Task: estimate the DFT-PBEsol result for S at the Σ7 (111) twist grain boundary in fcc Cu (0.86 solute atoms per nm²) (remark: the same calculation in r2SCAN missed its lab check).
Answer: segregation energy from its most stable site in bulk Cu (negative if bound) (most stable site) -0.49 eV